First-principles data

MgRhPtSn (space group I-4m2, #119)
functional: DFT (r2SCAN)
450 nm reflectance: 45 %
550 nm reflectance: 45 %
633 nm reflectance: 49 %
650 nm reflectance: 51 %

MgTaRhIr (space group F-43m, #216)
functional: DFT (r2SCAN)
ε′(633 nm): 5.8
imaginary dielectric function ε_2(633 nm): 19

SrAu12 (space group I4/mmm)
functional: DFT (r2SCAN)
plasma energy ħω_p: 5.19 eV
rms electron group velocity at E_F: 9.20 ×10⁵ m/s
ρ·λ: 17.8 ×10⁻¹⁶ Ω m²
ħω_p,min: 4.68 eV
ω_p,max: 5.42 eV
ρ_0λ along the best axis: 16.9 ×10⁻¹⁶ Ω m²

LiAcPt2In (space group I-4m2, #119)
functional: DFT (r2SCAN)
average Bader volume of Li: 3.5 Å³
average Bader volume of Ac: 24.2 Å³
average Bader volume of Pt: 29.1 Å³
average Bader volume of In: 22.7 Å³

Ag2HgSnSe2S2 (space group Fmm2, #42)
functional: r2SCAN+rVV10
V_zz(S): 9.91 ×10²¹ V/m²
asymmetry parameter η of the S EFG tensor: 0.54
S NQCC (absolute value): 16.6 MHz
highest ν_NQR(S): 8.71 MHz

Sc6Co2Sb (space group Immm, #71)
functional: DFT (r2SCAN)
mean atoms-in-molecules (AIM) charge on Sc: 1.13 e
mean atoms-in-molecules (AIM) charge on Co: -2.34 e
mean atoms-in-molecules (AIM) charge on Sb: -2.13 e

La3Cu2Ga9 (space group Immm, #71)
functional: DFT (r2SCAN)
formation energy from the elements: -0.5 eV atom⁻¹

EuTl3 (space group Pm-3m, #221)
functional: DFT (r2SCAN)
450 nm reflectance: 71 %
550 nm reflectance: 79 %
633 nm reflectance: 81 %
650 nm reflectance: 81 %

UZrS3 (space group Pnma, #62)
functional: DFT (r2SCAN)
magnetization M: 0.0 Bohr magnetons per atom

NaBeCrSe3 (space group Cmcm)
functional: DFT (r2SCAN)
cell volume per atom: 20 Å3/atom

WCrPt6 (space group P4/mmm)
functional: DFT (r2SCAN)
worst-axis ρ_0λ: 27.0 ×10⁻¹⁶ Ω m²
transport spin polarisation: 41 %

ScZrZn4 (space group F-43m, #216)
functional: DFT (r2SCAN)
NN Zn–Zn separation: 2.60 Å
shortest Sc–Zn distance: 3.05 Å
shortest Zr–Zn distance: 3.05 Å

Y2BiAs (space group P6_3/mmc, #194)
functional: r2SCAN+rVV10
CIELAB lightness L*: 67
CIE a*: 1
CIELAB yellow-blue coordinate b*: -6
C* value in CIELAB color space: 6

HfZr3Au2 (space group P4mm)
functional: DFT (r2SCAN)
average Bader volume of Hf: 18.0 Å³
average Bader volume of Zr: 17.8 Å³
average Bader volume of Au: 25.5 Å³

BaGaSb3 (space group Cc)
functional: r2SCAN+rVV10 shifted to the HSE06 gap
refractive index along the b axis at 589 nm: 4.15
refractive index at 589 nm in a direction 13° from the a axis: 3.80
index of refraction at 589 nm for light polarized 10° from the c-axis: 4.83

La2Ni3ZnP4 (space group P-4m2, #115)
functional: DFT (r2SCAN)
cell volume per atom: 16 Å3/atom

Ba2FeV2O9 (space group P2_1/m, #11)
functional: r2SCAN+U
elastic stiffness constant C11: 61.9 GPa
elastic stiffness constant C12: 50.3 GPa
elastic stiffness constant C13: 23.5 GPa
elastic stiffness constant C22: 118 GPa
elastic stiffness constant C23: 48.8 GPa
elastic stiffness constant C33: 125 GPa

CaBeSi2O6 (space group C2/c, #15)
functional: DFT (r2SCAN)
mean atoms-in-molecules (AIM) charge on Ca: 1.63 e
mean atoms-in-molecules (AIM) charge on Be: 1.77 e
mean atoms-in-molecules (AIM) charge on Si: 3.34 e
mean atoms-in-molecules (AIM) charge on O: -1.68 e

C10H11Cl2N3Pd (space group P-1, #2)
functional: hybrid DFT (HSE06)
computed bandgap energy: 4.2 eV

ScZr2Ga9 (space group P4/mmm, #123)
functional: DFT (r2SCAN)
compression modulus: 97 GPa

chalcocyanite (CuSO4)
functional: DFT (r2SCAN)
largest sphere-integrated spin magnetic moment: 0.71 Bohr magnetons
mean spin-splitting energy over the uppermost 1 eV of the occupied bands: 0.019 eV
average spin splitting in the lowest 1 eV of unoccupied states: 0.009 eV
stabilization energy of the best altermagnetic state over the best competing magnetic state: 1.5 meV per magnetic atom
measured: ordered moment 0.8 μB (CuSO4 type, for Cu, neutron diffraction)

HfZr3BN3 (space group Pm-3m, #221)
functional: DFT (r2SCAN)
mean atoms-in-molecules (AIM) charge on Hf: 2.13 e
mean atoms-in-molecules (AIM) charge on Zr: 1.87 e
mean atoms-in-molecules (AIM) charge on B: -1.90 e
mean atoms-in-molecules (AIM) charge on N: -1.94 e

SrPt2Al9 (space group I4_1/amd, #141)
functional: DFT (r2SCAN)
450 nm reflectance: 63 %
550 nm reflectance: 63 %
633 nm reflectance: 67 %
650 nm reflectance: 68 %

La3Ga2 (space group P4/mbm, #127)
functional: DFT (r2SCAN)
450 nm reflectance: 55 %
550 nm reflectance: 56 %
633 nm reflectance: 56 %
650 nm reflectance: 57 %

DyNiSn (space group P-62m, #189)
functional: DFT (r2SCAN)
mean atoms-in-molecules (AIM) charge on Dy: 1.47 e
mean atoms-in-molecules (AIM) charge on Ni: -0.98 e
mean atoms-in-molecules (AIM) charge on Sn: -0.49 e

La4PtGa3 (space group Pmm2, #25)
functional: DFT (r2SCAN)
mean atoms-in-molecules (AIM) charge on La: 1.29 e
mean atoms-in-molecules (AIM) charge on Pt: -1.77 e
mean atoms-in-molecules (AIM) charge on Ga: -1.12 e

TiVMoMn (space group F-43m)
functional: DFT (r2SCAN)
plasma energy ħω_p: 5.34 eV
rms electron group velocity at E_F: 4.07 ×10⁵ m/s
ρ·λ: 7.56 ×10⁻¹⁶ Ω m²
transport spin polarisation: -26 %

Ti4NiRu3 (space group Pmmm, #47)
functional: DFT (r2SCAN)
Ti 3d contribution to N(E_F) in states per eV per Ti atom: 0.39
Ni 3d contribution to N(E_F) in states per eV per Ni atom: 0.28
Ru 4d contribution to N(E_F) in states per eV per Ru atom: 0.14

Li4SnO4 (space group Cmcm)
functional: r2SCAN shifted to the HSE06 gap
a-axis refractive index at 589 nm: 1.80
refractive index along the b axis at 589 nm: 1.75
refractive index for 589 nm light polarised parallel to the c-axis: 1.76

CuSnP2 (space group I-42d, #122)
functional: DFT (r2SCAN)
ε′(633 nm): 3.5
imaginary dielectric function ε_2(633 nm): 2.5

Cs2SnTeS2 (space group C2/m, #12)
functional: r2SCAN+rVV10
VB1–VB2 splitting: 0.22 eV

CsPb(CO3)F (space group P-6m2, #187)
functional: r2SCAN shifted to the HSE06 gap
long-wavelength refractive index: 1.79
electronic contribution to the dielectric constant: 3.19
n(589 nm): 1.82
long-wavelength birefringence: 0.121
optical birefringence at 589 nm: 0.129
Abbe no.: 30